When tetragonal Ni3Zr4As8 in P-4m2 is calculated with r2SCAN, the absorption cross section per unit volume of a small sphere in water from 400 to 700 nm is 14 μm²/μm³ and the absorption cross section per unit volume of a small sphere in water from 700 to 1350 nm is 4.1 μm²/μm³.
When monoclinic RhCa2Sb2 in C2/m is calculated with r2SCAN+rVV10, the absorption cross section per unit volume of a small sphere in water from 400 to 700 nm is 18 μm²/μm³ and the absorption cross section per unit volume of a small sphere in water from 700 to 1350 nm is 8.5 μm²/μm³.